When YAlIn2F8 (P-1, No. 2) is calculated with DFT (PBEsol), the static dielectric constant is 18.
When Sr4SbPBr2 (I-4m2) (at 4 GPa) is calculated with DFT (PBEsol) (remark: doubtful), the static dielectric constant is 14.
We ran r2SCAN meta-GGA on BaSnF6 (Fm-3m) (+1.6% biaxial strain in the (001) plane, other dimensions held) and found that its static dielectric constant is 5.
When PbCd3Se4 (I-42m, No. 121) is calculated with r2SCAN meta-GGA, the static dielectric constant is 11.
When LiNbOsPb (F-43m, No. 216) (on the lattice of LiNbOsSn) is calculated with r2SCAN meta-GGA, the static dielectric constant is 43.
We ran DFT (PBEsol) on MgPbSe2 (Pmn21, No. 31) (remark: doubtful) and found that its static dielectric constant is 22.
We ran r2SCAN+D3(BJ) on double perovskite Sr2AlTaO6 (Fm-3m, No. 225) and found that its static dielectric constant is 22. As measured, it has a static permittivity of 12.
When NaBC (P63/mmc, No. 194) (-1.5% biaxial strain in the (0001) plane) is calculated with DFT (PBEsol) (remark: doubtful), the static dielectric constant is 12.
We ran DFT (PBEsol) on GaAlN2 (Cm, No. 8) (+0.75% uniaxial strain along [100]) and found that its static dielectric constant is 10.
When KNa4CuO2Se (P4/mmm) (+3% uniaxial strain along [001], other dimensions held) is calculated with DFT (PBEsol), the static dielectric constant is 9.
We ran r2SCAN meta-GGA on La2WN4 (Fddd, No. 70) and found that its static dielectric constant is 21.
When TaSbO5 (P4/n) is calculated with r2SCAN meta-GGA, the static dielectric constant is 19.
When KInO2 (P63/mmc, No. 194) (+2% biaxial strain in the (11-20) plane) is calculated with DFT (PBEsol), the static dielectric constant is 11.
We ran DFT (PBEsol) on Li2Ta2SeS3 (P3m1) (+1.5% uniaxial strain along [1-100]) and found that its static dielectric constant is 15.
When Li2GaRhO4 (P2/m) is calculated with DFT (PBEsol), the static dielectric constant is 19.
We ran DFT (PBEsol) on KYS2 (P-3m1, No. 164) (on the lattice of KBiS2) and found that its static dielectric constant is 13.